Calculated properties

## cubic MgO (space group Fm3̄m), gallium–nitrogen defect pair (Ga_Mg–N_O), spin-1/2 center with net charge -1 and nearly C4v symmetry
DD-PBE0 on HSE06 geometries results
remark: this charge is never the stable one
spin population summed over all Ga atoms: 0.42 electrons
spin population summed over all Mg atoms: 0.09 electrons
spin population summed over all N atoms: 0.07 electrons
spin population summed over all O atoms: 0.43 electrons

## zinc-blende GaP (space group F-43m), Ga on P's site, charge 0, spin 1, about C3v symmetry
r2SCAN on HSE06 geometries results
remark: the ground state is unsure
spin population summed over all Ga atoms: 1.26 electrons
spin population summed over all P atoms: 0.74 electrons

## wurtzite GaN (space group P63mc), Sn on Ga's site next to interstitial H, charge +1, spin 1/2, about Cs symmetry
DFT-HSE06 results
remark: this charge is never the stable one
spin population summed over all Ga atoms: 0.06 electrons
spin population summed over all H atoms: 0.05 electrons
spin population summed over all N atoms: 0.50 electrons
spin population summed over all Sn atoms: 0.39 electrons

## monoclinic ZnGaInO₄ (space group P2/m), rhenium-on-gallium substitution (Re_Ga), Ga/Zn order: rows, net charge: +1, spin: 3/2, symmetry: ~C1
PBEsol on HSE06 geometries results
spin population summed over all Ga atoms: 0.07 electrons
spin population summed over all In atoms: 0.04 electrons
spin population summed over all O atoms: 0.87 electrons
spin population summed over all Re atoms: 1.95 electrons
spin population summed over all Zn atoms: 0.07 electrons

## monoclinic ZrO₂, gallium–tantalum defect pair (Ga_Zr–Ta_Zr), charge state +1, total spin 1/2, approximate point group C1
DD-PBE0 on HSE06 geometries results
remark: a lower, rearranged state exists
spin population summed over all Ga atoms: -0.01 electrons
spin population summed over all O atoms: 1.03 electrons
spin population summed over all Ta atoms: 0.00 electrons
spin population summed over all Zr atoms: -0.03 electrons

## monoclinic Ga₂O₃, titanium–hydrogen defect pair (Ti_Ga–Hᵢ), +1 charge state, spin-1/2, at the Ga site with 6 O neighbors at an average distance of 2.00 Å, near-C1 symmetry
PBEsol on HSE06 geometries results
spin population summed over all Ga atoms: 0.09 electrons
spin population summed over all H atoms: 0.00 electrons
spin population summed over all O atoms: 0.14 electrons
spin population summed over all Ti atoms: 0.77 electrons